SrPdTe in F-43m / MS1 / atomic volume: 27.0 Å³ per atom